DFT results

compound & symmetry & case & theory & remark & result \\
\hline
formation of Al(N(CH3)2)2* and Cl* from Al(N(CH3)2)2Cl* on the Al-terminated (001) facet of θ-phase CuAl2 & - & - & optB88-vdW//rev-vdW-DF2 & the same calculation in rev-vdW-DF2 missed its lab check & activation barrier relative to the adsorbed reactant 0.84 eV; apparent activation energy relative to the gas-phase reactant -2.05 eV \\
N on O's site in amorphous In-Ga-Zn oxide (In:Ga:Zn = 10:1:1) & - & at an O site originally bonded to Zn at 2.03 Å, In at 2.13 Å, In at 2.16 Å, In at 2.37 Å & HSE06 & a learned potential made the glass; not checked against measurements, and a related check on crystals missed; one site in one model & incorporation energy of ½N2 into the O vacancy (initial charge 0, final charge -1, Fermi energy at the CBM, negative if exothermic) 0.97 eV; incorporation energy of ½N2 into the O vacancy (initial charge +2, final charge -1, Fermi energy at the CBM, negative if exothermic) 1.50 eV \\
Gd-doped antipolar orthorhombic Pbca Hf0.5Zr0.5O2 with 6.25% Gd on the cation sites and 1.56% charge-compensating O vacancies on the O sites & - & clamped to the polar phase's (001) plane at 0% biaxial strain, in its own lowest orientation, one quasi-random Hf15Zr15Gd2O63 cell & HSE06 on r²SCAN+rVV10 geometries & not checked against measurements & energy relative to the polar orthorhombic Pca2_1 film -5.2 meV per formula unit \\
single O2 molecule in an interstitial position in amorphous 2:1 In-Ga oxide & - & Fermi level at the conduction band minimum, against O2 gas & r2SCAN & a learned potential made the glass; not checked against measurements, and a related check on crystals missed; without dispersion & σ(E_f) across void-adjacent sites for q = 0 0.55 eV; σ(E_f) across void-adjacent sites for q = -1 0.41 eV; σ(E_f) across void-adjacent sites for q = -2 0.64 eV \\
elementary step CH3C(C)CHC(CH)CH3* + * → CH3C(C)CHC(C)CH3* + H* on Ru(0001) & - & - & r²SCAN+rVV10//rev-vdW-DF2 & the same calculation in rev-vdW-DF2 missed its lab check & activation barrier relative to the adsorbed reactant 0.16 eV \\
amorphous In-Ga-Zn oxide (In:Ga:Zn = 1:3:2) & - & O atom (bonded to 2 Ga and 1 Zn; 2.91 Å from the defect) at an O vacancy holding one H (charge +1; as H on metal; the missing O was bonded to 1 In, 1 Ga and 2 Zn; nearest metals Ga at 1.8 Å, Zn at 1.9 Å, In at 2.4 Å, Zn at 2.6 Å and Ga at 3.6 Å) & r2SCAN & not checked against measurements; a learned potential made the glass; without the cell's charged background, about 0.2 eV higher per unit of positive charge; with the core hole its sign may differ & initial-state oxygen 1s core-electron binding energy minus its mean value in the film without defects 0.31 eV; O 1s binding energy shift in the initial-state approximation, relative to the same atom without the defect -0.11 eV \\
dissociative ionization of gaseous TaCl3Br2 into TaCl3Br + Br⁺ + 2 e⁻ by electron impact & - & - & r²SCAN-D4//ωB97X-D3(BJ) & not checked against measurements & reaction threshold energy from thermochemistry at 0 K 14.90 eV \\
F_O in amorphous In-Ga-Zn-O (In:Ga:Zn = 2:3:1) & - & at an O site originally bonded to Ga at 1.85 Å, Ga at 2.02 Å, In at 2.09 Å & DD-PBE0 & a learned potential made the glass; not checked against measurements; one site in one model & Ec − ε(-/+) -0.87 eV \\
dissociation of aqueous [W(OH)4(H2O)2] into H⁺ and [W(OH)5(H2O)]⁻ & - & - & PBE0-D3(BJ)/SMD//B3LYP-D4 with no outer waters and a literature proton hydration energy & the same calculation in ωB97M-V/SMD missed its lab check; the method's mean absolute error on like measurements is 4.1 log units & pK_a at 25 °C 11.1 \\
aqueous conversion of [Hf(HO2)(OH)(H2O)5]²⁺ (distorted dodecahedral, singlet, ligand bound by 1 O and 1 OH, protonated at coordinated O) to [Hf(HO2)(OH)(H2O)4]²⁺ (pentagonal bipyramidal, singlet, ligand bound by 1 O and 1 OH, protonated at coordinated O) & - & balanced by liquid water; ligand, in any protonation state: peroxide & r²SCAN-D4/SMD//B3LYP-D4 with no outer waters & not checked against measurements & standard Gibbs energy change (ΔG°, 25 °C) 4.1 kJ mol⁻¹ \\
SnO2 (space group P42/mnm) with 1.56% of the O atoms replaced by F (8.6×10²⁰ cm⁻³) & - & periodic array of neutral dopants, at the undoped r2SCAN lattice, no spin-orbit coupling & HSE06 on r²SCAN geometries & not checked against measurements & doped-to-undoped band velocity ratio at the Fermi surface, corrected for supercell band folding 1.01; unfolded-band spectral weight at kF 98 %; site-projected band weight on F (Fermi surface) 0.5 %; band weight on replaced host atom (undoped, at FS) 0.7 % \\
hexagonal La2O3 & P-3m1 & Y migration by the vacancy mechanism, path: the lowest for long-range travel within one plane, on La's site, paired with a vacancy of La, charge -3 & HSE06 & a rival form or path lies close; an unconfirmed saddle; not checked against measurements & ΔP_min, lowest principal value of the transition-state elastic dipole tensor less the orientational average of the ground-state one (P > 0 for expansion) 1.0 eV; intermediate principal value of the saddle-point elastic dipole tensor relative to the orientation-averaged ground state (positive = expansive) 2.7 eV; max. principal value of the migration dipole tensor, transition state minus orientational average of the ground state (> 0 for expansion) 9.0 eV \\